First-principles data

Formula	Space group	Case	Method	Result
Ir	Fm-3m	interstitial-substitutional C-F pair, with F replacing Ir and displaced from the ideal lattice site,, supercell: 108 sites, separation: 1.33 Å, shared host neighbors: 3, Ir neighbors: 3 for C, 12 for F	DFT (r2SCAN)	relaxation volume change ΔV_rel on pairing -1.8 Å3; maximum host-atom displacement 0.10 Å; Bader charge on C 0.29 e; minimum C-Ir distance 1.94 Å; Bader charge on F -0.75 e; minimum F-Ir distance 2.66 Å
Co	Fm-3m	Cu_Co-O_i pair, supercell of 108 sites, pair distance 3.95 Å, 1 shared host neighbour, O with 6 neighbouring Co	DFT (r2SCAN)	relaxation volume change ΔV_rel on pairing 0.2 Å3; maximum host-atom displacement 0.17 Å; Bader charge on Cu -0.15 e; minimum Cu-Co distance 2.42 Å; offset Δr(Cu) from the lattice site 0.03 Å; Bader charge on O -1.16 e
Ru	P63/mmc	Ti_Ru-H_i pair, separated by 1.98 Å, 4 host atoms adjacent to both, 5 Ru around H, 96-site supercell	DFT (r2SCAN)	relaxation volume change ΔV_rel on pairing -0.2 Å3; maximum host-atom displacement 0.05 Å; Bader charge on Ti 1.43 e; minimum Ti-Ru distance 2.61 Å; offset Δr(Ti) from the lattice site 0.07 Å; Bader charge on H -0.27 e
Cu	Fm-3m	pair of substitutional tantalum atoms on the Cu sublattice, 108-site supercell, pair separation 4.42 Å, lattice-site separation 4.37 Å, 2 common host neighbors	DFT (r2SCAN)	relaxation volume change ΔV_rel on pairing 0.0 Å3; maximum host-atom displacement 0.07 Å; Bader charge on Ta 1.16 e; minimum Ta-Cu distance 2.58 Å; offset Δr(Ta) from the lattice site 0.02 Å
Mo	Im-3m	Al-P pair (Al on Mo's site and P on Mo's site), 108-site supercell, 5.22 Å apart, on lattice sites 5.23 Å apart, sharing no host neighbours	DFT (r2SCAN)	relaxation volume change ΔV_rel on pairing 0.0 Å3; maximum host-atom displacement 0.04 Å; Bader charge on Al 1.05 e; minimum Al-Mo distance 2.76 Å; offset Δr(Al) from the lattice site 0.01 Å; Bader charge on P -1.01 e
CuAl2	I4/mcm	Si-C pair (Si on Cu's site and interstitial C), θ phase structure, 96-site supercell, 3.83 Å apart, sharing 1 host neighbour, C beside 4 Al	DFT (r2SCAN)	relaxation volume change ΔV_rel on pairing 0.3 Å3; maximum host-atom displacement 0.18 Å; Bader charge on Si -2.07 e; minimum Si-Cu distance 2.34 Å; offset Δr(Si) from the lattice site 0.02 Å; Bader charge on C -2.63 e
Nb	Im-3m	interstitial H paired with interstitial N, 108-site supercell, pair separation 4.08 Å, 1 common host neighbor, H coordinated by 4 Nb and N by 6 Nb	DFT (r2SCAN)	relaxation volume change ΔV_rel on pairing -0.2 Å3; maximum host-atom displacement 0.39 Å; Bader charge on H -0.69 e; minimum H-Nb distance 1.92 Å; Bader charge on N -1.72 e; minimum N-Nb distance 2.04 Å
NiSi	Pnma	Pt-C pair (Pt on Ni's site and C off-centre on a vacant Ni site), MnP type structure, 96-site supercell, 3.40 Å apart, on lattice sites 3.85 Å apart, sharing 2 host neighbours, C beside 4 Si and 1 Ni	DFT (r2SCAN)	relaxation volume change ΔV_rel on pairing 0.0 Å3; maximum host-atom displacement 0.61 Å; Bader charge on Pt -1.60 e; minimum Pt-Si distance 2.38 Å; offset Δr(Pt) from the lattice site 0.07 Å; Bader charge on C -2.57 e